DFT results

Formula	System	Method	Remark	Quadrupole coupling C_Q of ⁷¹Ga [MHz]
indium gallium oxide (amorphous, 1 In per 5 Ga)	Ga atom (bonded to 4 O; 3.46 Å from the defect) at an O vacancy with one H 2.9 Å away (charge -1; as H on metal; the missing O was bonded to 4 Ga; the metals nearest to the vacant site are Ga at 1.4 Å, Ga at 1.5 Å, Ga at 2.4 Å, Ga at 3.5 Å and Ga at 3.8 Å)	LAK on r²SCAN geometries	such values missed their lab check; a learned potential made the glass; metals trap two of the electrons, and in HSE06 such forms are almost never as stable as charge +1	28.4